Calculated properties

formula, space group, functional, remark, net magnetic moment μ [Bohr magnetons per atom]
trigonal BiCo2O6, No. 162, DFT-r2SCAN, the magnetic order is undecided, 0.15
cubic RhAl2, No. 225, DFT-r2SCAN, -, 0.00
triclinic Sc24CrSe23S24, No. 1, DFT-r2SCAN, -, 0.00
orthorhombic Y4Sb3Se, No. 65, DFT-r2SCAN, -, 0.00